DFT results

Task: estimate the SevenNet-0 (machine-learned potential) result for trigonal HfSi₃C₄ [P3m1].
Answer: formation energy -0.22 eV per atom

Q: What does PET-OMat-S (machine-learned potential) give for a sheet of InSbSTe2?
A: The formation energy is -0.19 eV per atom.

Task: estimate the rev-vdW-DF2 result for orthorhombic ordered Sc₀.₅Al₀.₂₅In₀.₂₅N [Imma] (ordering with Imma symmetry, 46% of pairs unlike) (remark: doubtful: it includes the strain energy of another functional's geometry).
Answer: formation energy -1.29 eV per atom

Q: What does rSCAN give for RuCo3NiSi10 [Imm2] (remark: doubtful: it includes the strain energy of another functional's geometry)?
A: The formation energy is -0.37 eV per atom.

Task: estimate the PET-MAD-S 1.6 (machine-learned potential) result for rhombohedral ordered Mg₀.₄Zn₀.₆S₀.₈Se₀.₂ [R3m].
Answer: formation energy -1.24 eV per atom

Task: estimate the optB88-vdW result for ZrSnS2Se2 [P2/m] (remark: doubtful: it includes the strain energy of another functional's geometry).
Answer: formation energy -0.88 eV per atom

Q: What does MACE-MPA-0+D3(BJ) (machine-learned potential) give for CdInAlO4 [R3m]?
A: The formation energy is -2.09 eV per atom.

Q: What does LDA give for rhombohedral ordered ZnS₀.₂Te₀.₈ [R3m]?
A: The formation energy is -0.48 eV per atom.

Q: What does r²SCAN+rVV10 give for orthorhombic Nb₃HfO₈ [Imm2]?
A: The formation energy is -3.04 eV per atom.

Task: estimate the SevenNet-0+D3(BJ) (machine-learned potential) result for InGa7S8 [P3m1].
Answer: formation energy -0.70 eV per atom

Task: estimate the PBEsol result for hexagonal NiCu [P6̄m2].
Answer: formation energy 0.03 eV per atom

Q: What does PBE give for tetragonal hafnium germanate [I4̄m2] (remark: doubtful: it includes the strain energy of another functional's geometry)?
A: The formation energy is -2.50 eV per atom.